rev-vdW-DF2 gives CH3CHOH adsorbed on the W (110) facet a shortest C–W bond length between adsorbate and surface of 2.25 Å, a shortest H–W bond length between adsorbate and surface of 2.08 Å, a shortest O–W bond length between adsorbate and surface of 2.23 Å, a longest C–H bond in the adsorbed species of 1.15 Å, a C–C bond length in the adsorbate of 1.53 Å and a length of the C–O bond in the adsorbed state of 1.52 Å.